Relaxed structures from a DFT study of an adatom of Mg on free-standing monolayer 2H-MoSe2

They can include metastable forms and reference structures, such as a clean host or a free molecule. Learned potentials proposed many of the starting structures, and made any amorphous part.

A slab (MgMo36Se72, charge +2), relaxed in r2SCAN+rVV10:
109
Lattice="19.822 0 0 -9.911 17.1663 0 0 0 19" pbc="T T F"
Se 9.911 1.911 7.043
Se 8.261 4.769 7.042
Se 11.562 4.769 7.042
Se -3.306 7.625 7.047
Se 3.307 7.625 7.047
Se 6.611 7.627 7.043
Se 9.911 7.627 7.042
Se 13.211 7.627 7.044
Se -4.96 10.489 7.047
Se -1.654 10.488 7.043
Se 1.655 10.488 7.043
Se 4.961 10.489 7.047
Se 0 13.354 7.043
Se -1.654 16.217 7.047
Se 1.654 16.217 7.047
Se 0 1.902 7.136
Se 3.308 1.909 7.089
Se 6.607 1.912 7.058
Se 13.216 1.912 7.058
Se 16.515 1.909 7.089
Se -1.658 4.755 7.077
Se 1.658 4.755 7.077
Se 4.96 4.765 7.058
Se 14.863 4.765 7.058
Se 0 7.616 7.054
Se 8.264 10.488 7.058
Se 11.558 10.488 7.058
Se 9.911 13.347 7.089
Se -6.621 13.352 7.078
Se -3.314 13.357 7.054
Se 3.315 13.357 7.054
Se 6.622 13.352 7.077
Se -8.263 16.214 7.136
Se -4.964 16.224 7.077
Se 4.964 16.224 7.077
Se 8.263 16.214 7.136
Mo 6.618 0.005 8.719
Mo 9.911 0.004 8.704
Mo 13.204 0.005 8.719
Mo 4.969 2.868 8.734
Mo 8.264 2.866 8.707
Mo 11.558 2.866 8.707
Mo 14.854 2.868 8.733
Mo 0 5.717 8.727
Mo 3.314 5.728 8.719
Mo 6.615 5.723 8.707
Mo 9.911 5.722 8.702
Mo 13.208 5.723 8.707
Mo 16.509 5.728 8.719
Mo -1.654 8.581 8.704
Mo 1.655 8.581 8.704
Mo 4.96 8.58 8.704
Mo 8.261 8.576 8.707
Mo 11.561 8.576 8.707
Mo 14.863 8.58 8.704
Mo -3.306 11.442 8.705
Mo 0 11.444 8.699
Mo 3.307 11.442 8.704
Mo 6.607 11.432 8.719
Mo 9.911 11.429 8.734
Mo 13.216 11.432 8.719
Mo -4.959 14.307 8.728
Mo -1.652 14.308 8.705
Mo 1.652 14.308 8.704
Mo 4.96 14.307 8.727
Mo 0 -0.001 8.792
Mo 3.328 0.02 8.765
Mo 16.494 0.02 8.765
Mo 1.682 2.872 8.765
Mo 18.14 2.872 8.765
Mo 8.265 14.273 8.765
Mo 11.558 14.273 8.765
Se 3.346 1.931 10.414
Se 6.634 1.913 10.378
Se 9.911 1.909 10.365
Se 13.189 1.913 10.378
Se 16.476 1.931 10.414
Se 0 1.987 10.423
Se -1.672 4.809 10.393
Se 1.672 4.809 10.393
Se 4.974 4.787 10.378
Se 8.266 4.772 10.365
Se 11.556 4.772 10.365
Se 14.848 4.787 10.378
Se -3.309 7.642 10.368
Se 0 7.641 10.369
Se 3.309 7.642 10.368
Se 6.61 7.628 10.365
Se 9.911 7.621 10.365
Se 13.213 7.628 10.365
Se -4.947 10.479 10.368
Se -1.649 10.491 10.36
Se 1.65 10.491 10.36
Se 4.947 10.479 10.368
Se 8.252 10.464 10.378
Se 11.571 10.464 10.378
Se -6.582 13.313 10.393
Se -3.293 13.345 10.369
Se 0 13.349 10.36
Se 3.294 13.345 10.369
Se 6.582 13.313 10.393
Se 9.911 13.303 10.414
Se -8.19 16.172 10.423
Se -4.91 16.209 10.393
Se -1.638 16.21 10.368
Se 1.638 16.21 10.368
Se 4.911 16.209 10.393
Se 8.19 16.172 10.423
Mg 0 -0.001 11.958

A slab (MgMo36Se72, charge +2), relaxed in r2SCAN+rVV10:
109
Lattice="19.822 0 0 -9.911 17.1663 0 0 0 19" pbc="T T F"
Se 6.61 1.908 7.033
Se 9.911 1.909 7.022
Se 13.213 1.908 7.033
Se -1.653 4.756 7.043
Se 1.654 4.756 7.043
Se 4.958 4.766 7.03
Se 8.261 4.767 7.022
Se 11.562 4.767 7.022
Se 14.864 4.766 7.03
Se -3.306 7.627 7.029
Se 0 7.624 7.029
Se 3.307 7.627 7.029
Se 6.61 7.628 7.03
Se 9.911 7.627 7.033
Se 13.212 7.628 7.03
Se -4.967 10.495 7.043
Se -1.656 10.493 7.029
Se 1.657 10.493 7.029
Se 4.967 10.495 7.043
Se -3.313 13.359 7.043
Se 0 13.355 7.029
Se 3.314 13.359 7.043
Se -1.652 16.215 7.03
Se 1.653 16.215 7.03
Se 0 1.889 7.077
Se 3.311 1.901 7.059
Se 16.511 1.901 7.059
Se 8.268 10.486 7.059
Se 11.555 10.487 7.059
Se 9.911 13.344 7.119
Se -6.623 13.36 7.078
Se 6.623 13.36 7.077
Se -8.253 16.216 7.119
Se -4.956 16.221 7.059
Se 4.957 16.221 7.059
Se 8.254 16.216 7.119
Mo 3.342 0.022 8.744
Mo 6.621 0.006 8.701
Mo 9.911 0.004 8.686
Mo 13.201 0.006 8.701
Mo 16.481 0.022 8.744
Mo 1.658 2.859 8.72
Mo 4.968 2.869 8.701
Mo 8.264 2.863 8.685
Mo 11.559 2.863 8.685
Mo 14.855 2.869 8.701
Mo 18.165 2.859 8.72
Mo 0 5.719 8.695
Mo 3.309 5.721 8.691
Mo 6.612 5.719 8.686
Mo 9.912 5.717 8.685
Mo 13.211 5.719 8.686
Mo 16.514 5.721 8.691
Mo -1.653 8.582 8.685
Mo 1.654 8.582 8.686
Mo 4.959 8.579 8.691
Mo 8.258 8.568 8.701
Mo 11.565 8.568 8.701
Mo 14.864 8.579 8.691
Mo -3.305 11.445 8.695
Mo 0 11.445 8.685
Mo 3.306 11.445 8.694
Mo 6.612 11.439 8.72
Mo 9.911 11.4 8.744
Mo 13.21 11.44 8.72
Mo -4.954 14.311 8.72
Mo -1.65 14.31 8.691
Mo 1.65 14.31 8.691
Mo 4.954 14.311 8.72
Mo 0 0.015 8.766
Mo -8.245 14.297 8.766
Mo 8.246 14.297 8.766
Se 9.911 1.911 10.345
Se 8.263 4.766 10.345
Se 11.56 4.766 10.345
Se -3.302 7.63 10.347
Se 0 7.633 10.346
Se 3.303 7.63 10.347
Se -1.648 10.488 10.346
Se 1.649 10.488 10.346
Se 0 13.349 10.347
Se 0 1.947 10.394
Se 3.335 1.948 10.378
Se 6.627 1.918 10.355
Se 13.196 1.918 10.355
Se 16.488 1.948 10.378
Se -1.657 4.785 10.359
Se 1.658 4.785 10.359
Se 4.966 4.781 10.352
Se 14.857 4.781 10.352
Se 6.601 7.614 10.352
Se 9.911 7.607 10.355
Se 13.221 7.614 10.352
Se 8.24 10.443 10.378
Se 11.583 10.443 10.378
Se -4.943 10.477 10.359
Se 4.944 10.477 10.359
Se -6.572 13.331 10.394
Se -3.286 13.348 10.359
Se 3.287 13.348 10.359
Se 6.573 13.331 10.394
Se 9.911 13.292 10.41
Se -8.208 16.242 10.41
Se -4.904 16.219 10.378
Se -1.635 16.214 10.352
Se 1.636 16.214 10.352
Se 4.905 16.219 10.378
Se 8.208 16.242 10.41
Mg 9.911 15.259 11.978

A slab (MgMo36Se72), relaxed in r2SCAN+rVV10:
109
Lattice="19.822 0 0 -9.911 17.1663 0 0 0 19" pbc="T T F"
Se 3.303 1.907 6.736
Se 6.607 1.906 6.728
Se 9.912 1.906 6.724
Se 13.216 1.907 6.727
Se 16.521 1.907 6.736
Se -1.649 4.76 6.74
Se 1.649 4.76 6.741
Se 4.954 4.769 6.728
Se 8.259 4.768 6.724
Se 11.564 4.769 6.724
Se 14.869 4.77 6.728
Se -3.303 7.63 6.734
Se 0 7.627 6.736
Se 3.303 7.629 6.733
Se 6.606 7.63 6.728
Se 9.911 7.63 6.728
Se 13.217 7.631 6.729
Se -4.961 10.497 6.742
Se -1.654 10.492 6.737
Se 1.653 10.492 6.736
Se 4.961 10.496 6.74
Se 8.259 10.491 6.736
Se 11.563 10.491 6.737
Se -3.312 13.353 6.742
Se 0 13.351 6.733
Se 3.312 13.353 6.74
Se -4.956 16.211 6.737
Se -1.652 16.21 6.729
Se 1.652 16.21 6.728
Se 4.957 16.211 6.735
Se 0.001 1.887 6.764
Se -6.624 13.361 6.765
Se 6.626 13.361 6.763
Se 9.912 13.363 6.775
Se -8.269 16.205 6.773
Se 8.271 16.206 6.772
Mo 3.317 0.008 8.391
Mo 6.612 0.001 8.388
Mo 9.912 0 8.384
Mo 13.211 0.001 8.387
Mo 16.506 0.007 8.389
Mo 1.658 2.857 8.405
Mo 4.959 2.865 8.388
Mo 8.261 2.861 8.382
Mo 11.562 2.861 8.381
Mo 14.864 2.864 8.387
Mo 18.166 2.857 8.404
Mo -3.304 5.722 8.39
Mo 0 5.721 8.396
Mo 3.305 5.721 8.39
Mo 6.608 5.721 8.384
Mo 9.911 5.72 8.381
Mo 13.214 5.722 8.384
Mo -4.956 8.582 8.391
Mo -1.652 8.583 8.392
Mo 1.652 8.583 8.391
Mo 4.956 8.582 8.39
Mo 8.258 8.578 8.388
Mo 11.564 8.578 8.389
Mo -3.305 11.445 8.397
Mo 0 11.444 8.392
Mo 3.304 11.444 8.395
Mo 6.614 11.441 8.404
Mo 9.911 11.428 8.391
Mo 13.208 11.441 8.406
Mo -8.262 14.307 8.447
Mo -4.956 14.311 8.406
Mo -1.651 14.306 8.391
Mo 1.652 14.306 8.39
Mo 4.957 14.311 8.404
Mo 8.263 14.308 8.446
Mo 9.911 17.162 8.445
Se 6.614 1.911 10.042
Se 9.912 1.909 10.039
Se 13.21 1.911 10.041
Se 4.96 4.77 10.045
Se 8.262 4.767 10.04
Se 11.561 4.767 10.039
Se 14.862 4.77 10.045
Se -3.304 7.628 10.048
Se 3.305 7.629 10.047
Se 6.608 7.624 10.045
Se 9.911 7.622 10.042
Se 13.214 7.624 10.046
Se 0.001 13.353 10.048
Se -1.647 16.215 10.046
Se 1.649 16.215 10.045
Se 0.001 1.927 10.079
Se 3.32 1.915 10.057
Se 16.504 1.915 10.056
Se -1.655 4.772 10.052
Se 1.656 4.772 10.053
Se 0 7.631 10.05
Se -4.954 10.485 10.054
Se -1.65 10.49 10.051
Se 1.651 10.49 10.05
Se 4.954 10.485 10.052
Se 8.26 10.472 10.057
Se 11.561 10.472 10.058
Se -6.59 13.341 10.081
Se 6.591 13.341 10.079
Se 9.911 13.327 10.099
Se -3.298 13.353 10.054
Se 3.299 13.353 10.052
Se -8.237 16.225 10.098
Se -4.941 16.222 10.058
Se 4.942 16.222 10.055
Se 8.237 16.225 10.098
Mg 9.91 15.267 12.276

A slab (MgMo36Se72, net moment 2 μB), relaxed in r2SCAN+rVV10:
109
Lattice="19.822 0 0 -9.911 17.1663 0 0 0 19" pbc="T T F"
Se 3.309 1.91 6.947
Se 6.609 1.909 6.93
Se 9.911 1.909 6.92
Se 13.214 1.909 6.929
Se 16.514 1.91 6.947
Se -1.656 4.761 6.942
Se 1.656 4.762 6.942
Se 4.958 4.769 6.929
Se 8.26 4.769 6.919
Se 11.563 4.769 6.919
Se 14.865 4.769 6.93
Se -3.304 7.629 6.922
Se 0 7.624 6.928
Se 3.305 7.629 6.922
Se 6.61 7.628 6.92
Se 9.911 7.629 6.919
Se 13.213 7.628 6.92
Se -4.956 10.49 6.922
Se -1.653 10.49 6.92
Se 1.653 10.49 6.92
Se 4.957 10.49 6.922
Se 8.26 10.489 6.93
Se 11.563 10.489 6.929
Se 9.911 13.346 6.947
Se -6.615 13.352 6.942
Se -3.308 13.354 6.928
Se 0 13.353 6.92
Se 3.309 13.354 6.928
Se 6.616 13.351 6.941
Se -4.959 16.22 6.942
Se -1.652 16.213 6.922
Se 1.653 16.213 6.922
Se 4.96 16.22 6.942
Se 0 1.902 6.986
Se -8.264 16.215 6.987
Se 8.264 16.215 6.987
Mo 0 0.001 8.646
Mo 3.327 0.02 8.614
Mo 6.617 0.001 8.586
Mo 9.911 0.001 8.577
Mo 13.205 0.001 8.586
Mo 16.496 0.02 8.613
Mo 1.681 2.871 8.613
Mo 4.966 2.867 8.594
Mo 8.263 2.865 8.578
Mo 11.559 2.865 8.578
Mo 14.857 2.867 8.594
Mo 18.142 2.871 8.614
Mo -3.309 5.73 8.586
Mo 0 5.722 8.592
Mo 3.31 5.73 8.586
Mo 6.613 5.723 8.578
Mo 9.911 5.722 8.575
Mo 13.21 5.723 8.578
Mo -4.956 8.582 8.577
Mo -1.653 8.584 8.578
Mo 1.654 8.584 8.578
Mo 4.957 8.582 8.577
Mo 8.261 8.578 8.578
Mo 11.562 8.578 8.578
Mo -6.603 11.435 8.586
Mo -3.303 11.442 8.578
Mo 0 11.444 8.575
Mo 3.304 11.442 8.578
Mo 6.603 11.436 8.586
Mo 9.912 11.433 8.594
Mo -4.955 14.306 8.592
Mo -1.649 14.306 8.578
Mo 1.65 14.306 8.578
Mo 4.956 14.305 8.592
Mo 8.265 14.275 8.613
Mo 11.557 14.275 8.613
Se 6.625 1.911 10.241
Se 9.911 1.909 10.234
Se 13.198 1.911 10.241
Se 4.967 4.781 10.241
Se 8.264 4.77 10.234
Se 11.559 4.771 10.234
Se 14.856 4.781 10.241
Se -3.306 7.638 10.237
Se 0 7.638 10.237
Se 3.307 7.638 10.237
Se 6.61 7.628 10.234
Se 9.911 7.625 10.234
Se 13.213 7.628 10.234
Se -4.949 10.484 10.237
Se -1.65 10.491 10.233
Se 1.651 10.491 10.233
Se 4.949 10.484 10.237
Se 8.254 10.474 10.241
Se 11.569 10.474 10.241
Se -3.295 13.347 10.237
Se 0 13.35 10.233
Se 3.296 13.347 10.237
Se -1.642 16.21 10.237
Se 1.643 16.21 10.237
Se 3.335 1.925 10.27
Se 16.488 1.925 10.27
Se 0.001 1.966 10.271
Se -1.665 4.794 10.252
Se 1.666 4.794 10.251
Se -6.592 13.327 10.251
Se 6.592 13.327 10.252
Se 9.911 13.316 10.27
Se -8.209 16.183 10.27
Se -4.927 16.211 10.252
Se 4.927 16.211 10.251
Se 8.208 16.183 10.27
Mg -9.912 17.164 12.081

A slab (MgMo36Se72, charge +1, net moment 1 μB), relaxed in r2SCAN+rVV10:
109
Lattice="19.822 0 0 -9.911 17.1663 0 0 0 19" pbc="T T F"
Se 3.306 1.908 6.918
Se 6.607 1.909 6.899
Se 9.912 1.909 6.891
Se 13.216 1.909 6.899
Se 16.517 1.908 6.918
Se -1.655 4.758 6.912
Se 1.655 4.758 6.912
Se 4.958 4.766 6.899
Se 8.26 4.768 6.889
Se 11.563 4.768 6.889
Se 14.865 4.767 6.899
Se -3.305 7.627 6.893
Se 0 7.621 6.898
Se 3.305 7.626 6.893
Se 6.609 7.628 6.89
Se 9.911 7.628 6.89
Se 13.214 7.628 6.891
Se -4.958 10.49 6.894
Se -1.653 10.489 6.892
Se 1.654 10.489 6.891
Se 4.959 10.49 6.893
Se 8.262 10.489 6.899
Se 11.561 10.489 6.899
Se 9.912 13.349 6.918
Se -6.617 13.353 6.912
Se -3.311 13.355 6.898
Se 0 13.353 6.892
Se 3.311 13.355 6.898
Se 6.618 13.353 6.912
Se -4.962 16.22 6.912
Se -1.653 16.215 6.893
Se 1.654 16.215 6.893
Se 4.963 16.22 6.912
Se 0 1.897 6.952
Se -8.267 16.217 6.952
Se 8.268 16.217 6.952
Mo 9.911 0.002 8.55
Mo 9.911 5.722 8.547
Mo 4.958 8.582 8.55
Mo 14.865 8.582 8.55
Mo 0 11.444 8.548
Mo 0 0 8.618
Mo 3.318 0.015 8.586
Mo 6.614 0.003 8.559
Mo 13.209 0.003 8.559
Mo 16.505 0.015 8.586
Mo 1.673 2.865 8.586
Mo 4.964 2.865 8.566
Mo 8.263 2.863 8.551
Mo 11.56 2.864 8.551
Mo 14.859 2.866 8.566
Mo 18.15 2.865 8.586
Mo 0 5.717 8.565
Mo 3.31 5.725 8.559
Mo 6.612 5.723 8.551
Mo 13.211 5.723 8.551
Mo 16.513 5.725 8.559
Mo -1.653 8.582 8.551
Mo 1.654 8.582 8.551
Mo 8.26 8.579 8.551
Mo 11.562 8.579 8.551
Mo -3.305 11.443 8.551
Mo 3.306 11.443 8.551
Mo 6.608 11.437 8.559
Mo 9.911 11.434 8.566
Mo 13.215 11.437 8.559
Mo -4.959 14.307 8.565
Mo -1.652 14.307 8.551
Mo 1.653 14.307 8.551
Mo 4.96 14.307 8.565
Mo 8.266 14.285 8.586
Mo 11.557 14.285 8.586
Se 3.333 1.924 10.243
Se 6.623 1.911 10.217
Se 9.911 1.909 10.209
Se 13.2 1.911 10.217
Se 16.49 1.924 10.243
Se -1.663 4.79 10.226
Se 1.664 4.79 10.226
Se 4.967 4.779 10.216
Se 8.264 4.77 10.208
Se 11.559 4.77 10.208
Se 14.856 4.779 10.217
Se -3.306 7.636 10.211
Se 0 7.635 10.212
Se 3.307 7.636 10.211
Se 6.609 7.628 10.208
Se 9.911 7.624 10.208
Se 13.214 7.628 10.209
Se -4.951 10.484 10.211
Se -1.65 10.491 10.207
Se 1.651 10.491 10.207
Se 4.952 10.484 10.211
Se 8.256 10.475 10.217
Se 11.567 10.475 10.217
Se -6.594 13.33 10.227
Se -3.298 13.348 10.212
Se 3.299 13.348 10.212
Se 6.595 13.33 10.226
Se 9.911 13.318 10.243
Se 0.001 13.35 10.207
Se -4.93 16.212 10.227
Se -1.644 16.212 10.211
Se 1.645 16.212 10.211
Se 4.931 16.212 10.226
Se 0.001 1.955 10.252
Se -8.217 16.188 10.252
Se 8.217 16.188 10.252
Mg 0 0 12.111

A slab (MgMo36Se72, charge +1, net moment 1 μB), relaxed in r2SCAN+rVV10:
109
Lattice="19.822 0 0 -9.911 17.1663 0 0 0 19" pbc="T T F"
Se 0 1.893 6.895
Se 3.307 1.904 6.878
Se 6.608 1.907 6.862
Se 9.912 1.907 6.856
Se 13.215 1.907 6.863
Se 16.517 1.904 6.879
Se -1.652 4.759 6.871
Se 1.652 4.759 6.871
Se 4.956 4.767 6.861
Se 8.26 4.767 6.855
Se 11.563 4.768 6.855
Se 14.866 4.767 6.861
Se -3.305 7.628 6.862
Se 0 7.625 6.862
Se 3.306 7.628 6.862
Se 6.609 7.629 6.861
Se 9.911 7.629 6.863
Se 13.214 7.63 6.861
Se -4.963 10.495 6.872
Se -1.655 10.492 6.863
Se 1.655 10.492 6.862
Se 4.964 10.495 6.872
Se 8.263 10.489 6.878
Se 11.559 10.489 6.879
Se -6.619 13.358 6.896
Se -3.311 13.356 6.872
Se 0 13.353 6.862
Se 3.312 13.356 6.872
Se 6.62 13.358 6.896
Se 9.911 13.351 6.918
Se -8.259 16.212 6.917
Se -4.957 16.216 6.879
Se -1.653 16.213 6.862
Se 1.653 16.213 6.861
Se 4.958 16.216 6.88
Se 8.259 16.212 6.917
Mo 3.324 0.013 8.548
Mo 6.615 0.003 8.526
Mo 9.911 0.001 8.517
Mo 13.208 0.003 8.526
Mo 16.498 0.012 8.548
Mo 1.657 2.858 8.541
Mo 4.962 2.865 8.526
Mo 8.262 2.862 8.515
Mo 11.561 2.862 8.515
Mo 14.861 2.866 8.526
Mo 18.166 2.859 8.541
Mo 0 5.72 8.525
Mo 3.307 5.721 8.521
Mo 6.61 5.72 8.516
Mo 9.912 5.719 8.515
Mo 13.213 5.721 8.516
Mo 16.516 5.721 8.521
Mo -1.653 8.582 8.519
Mo 1.653 8.582 8.519
Mo 4.958 8.581 8.522
Mo 8.258 8.574 8.526
Mo 11.564 8.575 8.526
Mo 14.865 8.581 8.522
Mo -3.305 11.445 8.526
Mo 0 11.445 8.519
Mo 3.305 11.445 8.525
Mo 6.612 11.441 8.541
Mo 9.911 11.418 8.548
Mo 13.21 11.441 8.541
Mo -4.955 14.31 8.541
Mo -1.651 14.307 8.522
Mo 1.651 14.308 8.522
Mo 4.955 14.31 8.542
Mo 0 0.006 8.573
Mo -8.252 14.302 8.574
Mo 8.253 14.302 8.574
Se 0.001 1.932 10.211
Se 3.324 1.928 10.197
Se 6.619 1.914 10.18
Se 9.912 1.909 10.174
Se 13.204 1.914 10.18
Se 16.499 1.928 10.197
Se -1.656 4.777 10.185
Se 1.656 4.777 10.185
Se 4.962 4.775 10.179
Se 8.262 4.766 10.173
Se 11.561 4.767 10.173
Se 14.86 4.775 10.179
Se -3.303 7.629 10.178
Se 0 7.631 10.177
Se 3.303 7.629 10.177
Se 6.605 7.62 10.18
Se 9.911 7.616 10.18
Se 13.217 7.621 10.18
Se -4.95 10.482 10.186
Se -1.65 10.489 10.178
Se 1.65 10.489 10.178
Se 4.95 10.482 10.186
Se 8.251 10.462 10.198
Se 11.571 10.462 10.198
Se -6.586 13.339 10.212
Se 6.587 13.339 10.212
Se 9.912 13.32 10.221
Se -3.293 13.35 10.186
Se 0 13.351 10.178
Se 3.294 13.35 10.186
Se -8.232 16.229 10.221
Se -4.928 16.219 10.198
Se -1.643 16.215 10.18
Se 1.643 16.214 10.18
Se 4.928 16.218 10.198
Se 8.232 16.228 10.222
Mg 9.912 15.254 12.145

A slab (MgMo36Se72, charge +2), relaxed in HSE06:
109
Lattice="19.6876 0 0 -9.8438 17.05 0 0 0 19" pbc="T T F"
Se 9.844 1.898 7.043
Se 8.205 4.737 7.042
Se 11.484 4.737 7.042
Se -3.284 7.574 7.047
Se 3.284 7.574 7.047
Se 6.566 7.576 7.043
Se 9.844 7.576 7.042
Se 13.122 7.576 7.043
Se -4.926 10.419 7.047
Se -1.643 10.418 7.043
Se 1.643 10.418 7.043
Se 4.927 10.419 7.047
Se 0 13.264 7.042
Se -1.642 16.107 7.046
Se 1.643 16.107 7.046
Se 0 1.89 7.136
Se 3.285 1.896 7.089
Se 6.562 1.899 7.058
Se 13.127 1.899 7.058
Se 16.403 1.897 7.09
Se -1.646 4.723 7.078
Se 1.647 4.723 7.078
Se 4.925 4.733 7.058
Se 14.763 4.733 7.058
Se 0 7.565 7.054
Se 8.208 10.418 7.058
Se 11.48 10.418 7.058
Se -6.576 13.262 7.077
Se -3.292 13.267 7.053
Se 3.292 13.267 7.054
Se 6.577 13.262 7.078
Se 9.844 13.257 7.089
Se -8.207 16.105 7.136
Se -4.93 16.114 7.077
Se 4.931 16.114 7.078
Se 8.207 16.105 7.136
Mo 6.573 0.004 8.712
Mo 9.844 0.003 8.696
Mo 13.115 0.004 8.712
Mo 4.934 2.848 8.726
Mo 8.208 2.846 8.699
Mo 11.48 2.846 8.699
Mo 14.754 2.849 8.726
Mo 0 5.678 8.721
Mo 3.291 5.69 8.712
Mo 6.569 5.685 8.699
Mo 9.844 5.683 8.694
Mo 13.119 5.685 8.7
Mo 16.398 5.69 8.712
Mo -1.643 8.524 8.697
Mo 1.643 8.524 8.697
Mo 4.925 8.523 8.696
Mo 8.205 8.518 8.699
Mo 11.483 8.519 8.7
Mo 14.763 8.523 8.696
Mo -3.283 11.365 8.697
Mo 0 11.367 8.692
Mo 3.284 11.365 8.697
Mo 6.561 11.355 8.712
Mo 9.844 11.353 8.726
Mo 13.127 11.355 8.712
Mo -4.926 14.211 8.721
Mo -1.64 14.211 8.697
Mo 1.641 14.211 8.697
Mo 4.926 14.211 8.721
Mo 0 0 8.785
Mo 3.305 0.02 8.759
Mo 16.383 0.02 8.759
Mo 1.67 2.853 8.758
Mo 18.018 2.853 8.759
Mo 8.209 14.178 8.759
Mo 11.48 14.177 8.759
Se -1.638 10.421 10.345
Se 1.639 10.421 10.345
Se 0 13.258 10.345
Se 3.324 1.919 10.4
Se 6.589 1.9 10.364
Se 9.844 1.897 10.35
Se 13.099 1.9 10.364
Se 16.364 1.919 10.4
Se 0.001 1.972 10.405
Se 8.21 4.74 10.35
Se 11.478 4.74 10.35
Se -1.66 4.778 10.379
Se 1.661 4.777 10.379
Se 4.94 4.756 10.364
Se 14.748 4.756 10.364
Se -3.286 7.591 10.354
Se 0 7.59 10.354
Se 3.287 7.591 10.354
Se 6.565 7.577 10.35
Se 9.844 7.57 10.35
Se 13.123 7.577 10.35
Se -4.912 10.408 10.354
Se 4.913 10.408 10.354
Se 8.196 10.394 10.364
Se 11.493 10.394 10.364
Se -6.536 13.223 10.379
Se 6.537 13.223 10.379
Se 9.844 13.212 10.4
Se -3.27 13.255 10.354
Se 3.271 13.255 10.354
Se -8.136 16.063 10.405
Se -4.876 16.099 10.379
Se -1.626 16.1 10.353
Se 1.627 16.1 10.354
Se 4.876 16.099 10.379
Se 8.136 16.063 10.406
Mg 0 0 11.958

A slab (MgMo36Se72, charge +2), relaxed in HSE06:
109
Lattice="19.6876 0 0 -9.8438 17.05 0 0 0 19" pbc="T T F"
Se 6.564 1.895 7.025
Se 9.844 1.896 7.014
Se 13.124 1.895 7.025
Se 16.399 1.888 7.05
Se -1.642 4.724 7.032
Se 1.642 4.724 7.032
Se 4.924 4.734 7.021
Se 8.205 4.735 7.014
Se 11.483 4.735 7.014
Se 14.763 4.734 7.021
Se -3.284 7.576 7.019
Se 0 7.573 7.018
Se 3.285 7.576 7.019
Se 6.565 7.576 7.021
Se 9.844 7.576 7.025
Se 13.122 7.576 7.021
Se -4.933 10.424 7.033
Se -1.645 10.422 7.018
Se 1.645 10.422 7.018
Se 4.933 10.424 7.033
Se -3.291 13.268 7.033
Se 0 13.265 7.019
Se 3.291 13.268 7.033
Se -1.641 16.105 7.021
Se 1.641 16.105 7.021
Se 0 1.877 7.067
Se 3.288 1.888 7.05
Se 8.212 10.416 7.05
Se 11.475 10.416 7.05
Se -6.577 13.27 7.067
Se 6.577 13.27 7.067
Se 9.844 13.253 7.107
Se -8.196 16.107 7.106
Se -4.924 16.112 7.05
Se 4.924 16.112 7.05
Se 8.196 16.107 7.107
Mo 0 0.015 8.747
Mo 3.316 0.021 8.729
Mo 6.575 0.004 8.686
Mo 9.844 0.004 8.67
Mo 13.112 0.004 8.686
Mo 16.371 0.021 8.728
Mo 1.646 2.84 8.703
Mo 8.207 2.844 8.67
Mo 11.48 2.844 8.67
Mo 18.042 2.84 8.703
Mo 4.932 2.85 8.686
Mo 14.755 2.85 8.685
Mo 0 5.681 8.677
Mo 3.286 5.683 8.675
Mo 6.566 5.681 8.67
Mo 9.844 5.679 8.67
Mo 13.122 5.681 8.67
Mo 16.402 5.683 8.674
Mo -1.642 8.524 8.668
Mo 1.642 8.524 8.668
Mo 4.925 8.521 8.675
Mo 8.201 8.512 8.686
Mo 11.487 8.512 8.685
Mo 14.764 8.521 8.675
Mo 9.844 11.325 8.729
Mo -3.283 11.368 8.677
Mo 0 11.368 8.668
Mo 3.283 11.368 8.677
Mo 6.567 11.363 8.704
Mo 13.121 11.363 8.703
Mo -8.19 14.201 8.747
Mo -4.92 14.213 8.703
Mo -1.639 14.212 8.675
Mo 1.639 14.212 8.675
Mo 4.921 14.213 8.704
Mo 8.19 14.201 8.747
Se 6.58 1.905 10.333
Se 9.844 1.897 10.322
Se 13.107 1.905 10.332
Se 4.931 4.749 10.329
Se 8.206 4.734 10.322
Se 11.482 4.734 10.322
Se 14.757 4.749 10.329
Se -1.646 4.754 10.335
Se 1.646 4.754 10.335
Se -3.279 7.579 10.323
Se 0 7.582 10.321
Se 3.279 7.579 10.323
Se 6.556 7.563 10.329
Se 9.844 7.557 10.332
Se 13.132 7.563 10.329
Se -4.909 10.406 10.335
Se -1.636 10.417 10.321
Se 1.637 10.417 10.321
Se 4.909 10.406 10.335
Se -3.263 13.256 10.335
Se 0 13.258 10.323
Se 3.263 13.257 10.335
Se -1.625 16.103 10.329
Se 1.625 16.104 10.329
Se 0 1.935 10.369
Se 3.31 1.935 10.356
Se 16.377 1.936 10.356
Se 8.183 10.373 10.356
Se 11.506 10.373 10.356
Se -6.527 13.24 10.368
Se 6.527 13.241 10.369
Se 9.844 13.208 10.382
Se -8.158 16.129 10.383
Se -4.872 16.107 10.356
Se 4.872 16.108 10.356
Se 8.157 16.13 10.382
Mg 9.842 15.156 11.986
